[rVV10] HfTaS2Te2 (#156), neutral Te vacancy (next to 3 Ta), pure-element reservoirs, 24-atom supercell: defect formation enthalpy ΔHf = 1.50 eV
[r2SCAN+SOC] CaTi2Ir3 (#123) (remark: doubtful): N(E) within ~0.4 eV of EF = 0.508 states/eV per atom